crystal	symmetry	functional	bulk modulus [GPa]
CdS6Zn5	P3m1, no. 156	Stillinger-Weber (force field)	78